{"formula": "SnAuPdCa", "sg": "F-43m", "xc": "r2SCAN", "bare plasma frequency ω_pl [eV]": 6.11, "root-mean-square Fermi velocity [×10⁵ m/s]": 8.74, "figure of merit ρ_0λ [×10⁻¹⁶ Ω m²]": 12.0}
{"formula": "Zn5Cu2Ni", "sg": "I4/mmm", "xc": "r2SCAN", "bare plasma frequency ω_pl [eV]": 7.89, "root-mean-square Fermi velocity [×10⁵ m/s]": 10.1, "figure of merit ρ_0λ [×10⁻¹⁶ Ω m²]": 8.19, "lowest Drude plasma frequency [eV]": 7.53, "maximum plasma frequency [eV]": 8.07, "ρλ along the most favorable axis [×10⁻¹⁶ Ω m²]": 8.03}
{"formula": "CuHf2Ge4", "sg": "Cmcm", "xc": "r2SCAN", "bare plasma frequency ω_pl [eV]": 3.67, "root-mean-square Fermi velocity [×10⁵ m/s]": 5.88, "figure of merit ρ_0λ [×10⁻¹⁶ Ω m²]": 22.9, "lowest Drude plasma frequency [eV]": 2.37, "maximum plasma frequency [eV]": 4.29, "ρλ along the most favorable axis [×10⁻¹⁶ Ω m²]": 17.3}
{"formula": "Pd3LaGe2", "sg": "C2/m", "xc": "r2SCAN", "bare plasma frequency ω_pl [eV]": 2.68, "root-mean-square Fermi velocity [×10⁵ m/s]": 3.44, "figure of merit ρ_0λ [×10⁻¹⁶ Ω m²]": 26.1, "lowest Drude plasma frequency [eV]": 2.32, "maximum plasma frequency [eV]": 3.10, "ρλ along the most favorable axis [×10⁻¹⁶ Ω m²]": 20.4}
{"formula": "PuTl2GeTe4", "sg": "P2/m", "xc": "r2SCAN+rVV10", "bare plasma frequency ω_pl [eV]": 0.30, "root-mean-square Fermi velocity [×10⁵ m/s]": 1.27, "figure of merit ρ_0λ [×10⁻¹⁶ Ω m²]": 824, "lowest Drude plasma frequency [eV]": 0.21, "maximum plasma frequency [eV]": 0.37, "ρλ along the most favorable axis [×10⁻¹⁶ Ω m²]": 633}
{"formula": "Zn2Nb3N", "sg": "P4_132", "xc": "r2SCAN", "bare plasma frequency ω_pl [eV]": 1.71, "root-mean-square Fermi velocity [×10⁵ m/s]": 2.82, "figure of merit ρ_0λ [×10⁻¹⁶ Ω m²]": 49.4}
{"formula": "Ga4Pd4Zr3", "sg": "Immm", "xc": "r2SCAN", "bare plasma frequency ω_pl [eV]": 4.05, "root-mean-square Fermi velocity [×10⁵ m/s]": 4.49, "figure of merit ρ_0λ [×10⁻¹⁶ Ω m²]": 14.4, "lowest Drude plasma frequency [eV]": 1.96, "maximum plasma frequency [eV]": 5.47, "ρλ along the most favorable axis [×10⁻¹⁶ Ω m²]": 7.71}
{"formula": "Al2GaAg2", "sg": "P-3m1", "xc": "r2SCAN", "bare plasma frequency ω_pl [eV]": 7.05, "root-mean-square Fermi velocity [×10⁵ m/s]": 9.49, "figure of merit ρ_0λ [×10⁻¹⁶ Ω m²]": 10.3, "lowest Drude plasma frequency [eV]": 5.76, "maximum plasma frequency [eV]": 7.62, "ρλ along the most favorable axis [×10⁻¹⁶ Ω m²]": 9.13}
{"formula": "O2Bi2F7", "sg": "C2/m", "xc": "r2SCAN+rVV10", "bare plasma frequency ω_pl [eV]": 0.82, "root-mean-square Fermi velocity [×10⁵ m/s]": 1.05, "figure of merit ρ_0λ [×10⁻¹⁶ Ω m²]": 102, "lowest Drude plasma frequency [eV]": 0.35, "maximum plasma frequency [eV]": 1.03, "ρλ along the most favorable axis [×10⁻¹⁶ Ω m²]": 72.4}
{"formula": "GaNi6Ti", "sg": "P4/mmm", "xc": "r2SCAN", "bare plasma frequency ω_pl [eV]": 3.04, "root-mean-square Fermi velocity [×10⁵ m/s]": 2.62, "figure of merit ρ_0λ [×10⁻¹⁶ Ω m²]": 17.4, "lowest Drude plasma frequency [eV]": 2.91, "maximum plasma frequency [eV]": 3.11, "ρλ along the most favorable axis [×10⁻¹⁶ Ω m²]": 16.9}
{"formula": "Ba3In8Ga3", "sg": "C2/m", "xc": "r2SCAN", "bare plasma frequency ω_pl [eV]": 4.05, "root-mean-square Fermi velocity [×10⁵ m/s]": 6.55, "figure of merit ρ_0λ [×10⁻¹⁶ Ω m²]": 21.3, "lowest Drude plasma frequency [eV]": 3.87, "maximum plasma frequency [eV]": 4.14, "ρλ along the most favorable axis [×10⁻¹⁶ Ω m²]": 19.4}
{"formula": "LaPd2Sn2", "sg": "C2/m", "xc": "r2SCAN", "bare plasma frequency ω_pl [eV]": 4.91, "root-mean-square Fermi velocity [×10⁵ m/s]": 6.48, "figure of merit ρ_0λ [×10⁻¹⁶ Ω m²]": 14.3, "lowest Drude plasma frequency [eV]": 4.63, "maximum plasma frequency [eV]": 5.38, "ρλ along the most favorable axis [×10⁻¹⁶ Ω m²]": 12.1}
{"formula": "Ni4MgGd", "sg": "F-43m", "xc": "r2SCAN", "bare plasma frequency ω_pl [eV]": 3.50, "root-mean-square Fermi velocity [×10⁵ m/s]": 3.70, "figure of merit ρ_0λ [×10⁻¹⁶ Ω m²]": 15.6, "transport spin polarisation [%]": 27}
{"formula": "Ga2Mg3Y", "sg": "Immm", "xc": "r2SCAN", "bare plasma frequency ω_pl [eV]": 2.48, "root-mean-square Fermi velocity [×10⁵ m/s]": 3.68, "figure of merit ρ_0λ [×10⁻¹⁶ Ω m²]": 34.4, "lowest Drude plasma frequency [eV]": 2.38, "maximum plasma frequency [eV]": 2.55, "ρλ along the most favorable axis [×10⁻¹⁶ Ω m²]": 32.3}
{"formula": "V2PdPt9", "sg": "P4/mmm", "xc": "r2SCAN", "bare plasma frequency ω_pl [eV]": 4.13, "root-mean-square Fermi velocity [×10⁵ m/s]": 3.22, "figure of merit ρ_0λ [×10⁻¹⁶ Ω m²]": 10.1, "lowest Drude plasma frequency [eV]": 2.37, "maximum plasma frequency [eV]": 4.77, "ρλ along the most favorable axis [×10⁻¹⁶ Ω m²]": 7.80}
{"formula": "Co7Ti6", "sg": "R-3m", "xc": "r2SCAN", "bare plasma frequency ω_pl [eV]": 2.28, "root-mean-square Fermi velocity [×10⁵ m/s]": 1.86, "figure of merit ρ_0λ [×10⁻¹⁶ Ω m²]": 19.5, "lowest Drude plasma frequency [eV]": 1.67, "maximum plasma frequency [eV]": 2.53, "ρλ along the most favorable axis [×10⁻¹⁶ Ω m²]": 16.0}
{"formula": "Ni4Ti3Mg", "sg": "R-3m", "xc": "r2SCAN", "bare plasma frequency ω_pl [eV]": 2.92, "root-mean-square Fermi velocity [×10⁵ m/s]": 2.51, "figure of merit ρ_0λ [×10⁻¹⁶ Ω m²]": 15.8, "lowest Drude plasma frequency [eV]": 2.31, "maximum plasma frequency [eV]": 3.18, "ρλ along the most favorable axis [×10⁻¹⁶ Ω m²]": 13.5}
{"formula": "Ga2Pt3Yb", "sg": "P6/mmm", "xc": "r2SCAN", "bare plasma frequency ω_pl [eV]": 4.13, "root-mean-square Fermi velocity [×10⁵ m/s]": 5.27, "figure of merit ρ_0λ [×10⁻¹⁶ Ω m²]": 17.4, "lowest Drude plasma frequency [eV]": 2.48, "maximum plasma frequency [eV]": 6.23, "ρλ along the most favorable axis [×10⁻¹⁶ Ω m²]": 8.28}
{"formula": "Zn5Hf4Sc", "sg": "P4/mmm", "xc": "r2SCAN", "bare plasma frequency ω_pl [eV]": 2.75, "root-mean-square Fermi velocity [×10⁵ m/s]": 3.36, "figure of merit ρ_0λ [×10⁻¹⁶ Ω m²]": 25.3, "lowest Drude plasma frequency [eV]": 2.23, "maximum plasma frequency [eV]": 2.97, "ρλ along the most favorable axis [×10⁻¹⁶ Ω m²]": 21.3}
{"formula": "MgRhZn2", "sg": "P4/mmm", "xc": "r2SCAN", "bare plasma frequency ω_pl [eV]": 6.43, "root-mean-square Fermi velocity [×10⁵ m/s]": 7.06, "figure of merit ρ_0λ [×10⁻¹⁶ Ω m²]": 8.91, "lowest Drude plasma frequency [eV]": 5.64, "maximum plasma frequency [eV]": 6.80, "ρλ along the most favorable axis [×10⁻¹⁶ Ω m²]": 8.57}
{"formula": "Ga3CuCa3", "sg": "C2/m", "xc": "r2SCAN", "bare plasma frequency ω_pl [eV]": 3.08, "root-mean-square Fermi velocity [×10⁵ m/s]": 3.55, "figure of merit ρ_0λ [×10⁻¹⁶ Ω m²]": 20.2, "lowest Drude plasma frequency [eV]": 2.27, "maximum plasma frequency [eV]": 4.02, "ρλ along the most favorable axis [×10⁻¹⁶ Ω m²]": 12.9}
{"formula": "ScTi2Co2", "sg": "I4/mmm", "xc": "r2SCAN", "bare plasma frequency ω_pl [eV]": 3.48, "root-mean-square Fermi velocity [×10⁵ m/s]": 3.60, "figure of merit ρ_0λ [×10⁻¹⁶ Ω m²]": 15.2, "lowest Drude plasma frequency [eV]": 3.35, "maximum plasma frequency [eV]": 3.72, "ρλ along the most favorable axis [×10⁻¹⁶ Ω m²]": 12.6}
{"formula": "Zn5Au5Sr2", "sg": "Pmmm", "xc": "r2SCAN", "bare plasma frequency ω_pl [eV]": 6.04, "root-mean-square Fermi velocity [×10⁵ m/s]": 8.94, "figure of merit ρ_0λ [×10⁻¹⁶ Ω m²]": 13.0, "lowest Drude plasma frequency [eV]": 4.94, "maximum plasma frequency [eV]": 7.64, "ρλ along the most favorable axis [×10⁻¹⁶ Ω m²]": 8.66}
{"formula": "Zn2GaTe4", "sg": "I-42m", "xc": "r2SCAN+rVV10", "bare plasma frequency ω_pl [eV]": 3.05, "root-mean-square Fermi velocity [×10⁵ m/s]": 4.45, "figure of merit ρ_0λ [×10⁻¹⁶ Ω m²]": 25.1, "lowest Drude plasma frequency [eV]": 2.97, "maximum plasma frequency [eV]": 3.21, "ρλ along the most favorable axis [×10⁻¹⁶ Ω m²]": 24.0}
{"formula": "Ir2RhCo", "sg": "I4/mmm", "xc": "r2SCAN", "bare plasma frequency ω_pl [eV]": 6.37, "root-mean-square Fermi velocity [×10⁵ m/s]": 5.52, "figure of merit ρ_0λ [×10⁻¹⁶ Ω m²]": 7.24, "lowest Drude plasma frequency [eV]": 5.85, "maximum plasma frequency [eV]": 6.61, "ρλ along the most favorable axis [×10⁻¹⁶ Ω m²]": 6.95}
{"formula": "WFe2Ni6", "sg": "C2/m", "xc": "r2SCAN", "bare plasma frequency ω_pl [eV]": 3.04, "root-mean-square Fermi velocity [×10⁵ m/s]": 2.11, "figure of merit ρ_0λ [×10⁻¹⁶ Ω m²]": 13.0, "lowest Drude plasma frequency [eV]": 2.81, "maximum plasma frequency [eV]": 3.21, "ρλ along the most favorable axis [×10⁻¹⁶ Ω m²]": 11.6}
{"formula": "Ga12PtSc4", "sg": "Im-3m", "xc": "r2SCAN", "bare plasma frequency ω_pl [eV]": 3.35, "root-mean-square Fermi velocity [×10⁵ m/s]": 5.92, "figure of merit ρ_0λ [×10⁻¹⁶ Ω m²]": 28.1}
{"formula": "ZnMnCr2N", "sg": "Amm2", "xc": "r2SCAN", "bare plasma frequency ω_pl [eV]": 1.67, "root-mean-square Fermi velocity [×10⁵ m/s]": 2.76, "figure of merit ρ_0λ [×10⁻¹⁶ Ω m²]": 50.9, "lowest Drude plasma frequency [eV]": 1.46, "maximum plasma frequency [eV]": 1.78, "ρλ along the most favorable axis [×10⁻¹⁶ Ω m²]": 45.9}
{"formula": "Co8TiSc3", "sg": "R3m", "xc": "r2SCAN", "bare plasma frequency ω_pl [eV]": 3.18, "root-mean-square Fermi velocity [×10⁵ m/s]": 2.26, "figure of merit ρ_0λ [×10⁻¹⁶ Ω m²]": 13.2, "lowest Drude plasma frequency [eV]": 2.97, "maximum plasma frequency [eV]": 3.27, "ρλ along the most favorable axis [×10⁻¹⁶ Ω m²]": 12.4}
{"formula": "CoFeZr", "sg": "Imma", "xc": "r2SCAN", "bare plasma frequency ω_pl [eV]": 3.49, "root-mean-square Fermi velocity [×10⁵ m/s]": 3.06, "figure of merit ρ_0λ [×10⁻¹⁶ Ω m²]": 13.3, "lowest Drude plasma frequency [eV]": 3.38, "maximum plasma frequency [eV]": 3.64, "ρλ along the most favorable axis [×10⁻¹⁶ Ω m²]": 12.7}
{"formula": "Ru2GeAs", "sg": "Pmc2_1", "xc": "r2SCAN", "bare plasma frequency ω_pl [eV]": 2.62, "root-mean-square Fermi velocity [×10⁵ m/s]": 3.31, "figure of merit ρ_0λ [×10⁻¹⁶ Ω m²]": 24.5, "lowest Drude plasma frequency [eV]": 1.90, "maximum plasma frequency [eV]": 3.51, "ρλ along the most favorable axis [×10⁻¹⁶ Ω m²]": 14.1}
{"formula": "Ni7Ca3C2", "sg": "R-3m", "xc": "r2SCAN", "bare plasma frequency ω_pl [eV]": 2.01, "root-mean-square Fermi velocity [×10⁵ m/s]": 2.52, "figure of merit ρ_0λ [×10⁻¹⁶ Ω m²]": 34.6, "lowest Drude plasma frequency [eV]": 2.01, "maximum plasma frequency [eV]": 2.02, "ρλ along the most favorable axis [×10⁻¹⁶ Ω m²]": 33.9}